When gallium sesquioxide (space group C2/m) (monoclinic β-gallia structure with a > c > b and β = 104°, tensile loading in the [001] direction, all other stresses zero) is calculated with DFT-r2SCAN, the distance between the Ga-O neighbours that the load stretches most (at 7.8% tensile strain) is 2.013 Å, the distance between the Ga-O neighbours that the load stretches most (at 8.1% tensile strain) is 2.022 Å, the distance between the Ga-O neighbours that the load stretches most (at 8.4% tensile strain) is 2.035 Å, the distance between the Ga-O neighbours that the load stretches most (at 8.8% tensile strain) is 2.048 Å and the distance between the Ga-O neighbours that the load stretches most (at 10% tensile strain) is 2.100 Å.
When Be-doped, O-deficient tetragonal HfO₂ (P42/nmc) with Be on 9.38% of cation sites and compensating vacancies on 4.69% of O sites (fully relaxed, single Hf₂₉Be₃O₆₁ SQS) is calculated with HSE06 on r2SCAN+rVV10 geometries (remark: not checked against measurements; the tetragonal cell is distorted, and is tetragonal only on average), the calculated band gap (counting any defect levels) is 5.94 eV.
We ran DFT-r2SCAN on interstitial Zr in monoclinic ZrO2 (space group P21/c) (charge +4) (remark: such values missed their lab check, which had only other elements) and found that its initial-state Zr 3d binding-energy shift from the perfect crystal (one atom 0.0 Å from the defect's centre) is 0.52 eV, its initial-state Zr 3d binding-energy shift from the perfect crystal (one atom 2.7 Å from the defect's centre) is 0.79 eV, its initial-state Zr 3d binding-energy shift from the perfect crystal (one atom 3.0 Å from the defect's centre, the lower in value of 2 sorts there) is 0.62 eV, its initial-state Zr 3d binding-energy shift from the perfect crystal (mean over 2 atoms 3.0 Å from the defect's centre, the higher in value of 2 sorts there) is 0.75 eV, its initial-state Zr 3d binding-energy shift from the perfect crystal (one atom 3.2 Å from the defect's centre) is 0.56 eV and its initial-state Zr 3d binding-energy shift from the perfect crystal (one atom 3.3 Å from the defect's centre) is 0.83 eV.
When interstitial O at the coincidence interface of Si-terminated CoSi2(111) with two sheets of graphene (one solute atom per 1.10 nm², matched at 3:7 surface cells, rotated by 10.9°, graphene strained by 0.1% and 0.1%) is calculated with r2SCAN+rVV10 (remark: not checked against measurements; an idealized interface, with no sites tried inside the graphene), the free-surface segregation energy from an interstitial site in bulk CoSi2 (negative if bound) (solute on the graphene fracture surface) is 2.09 eV.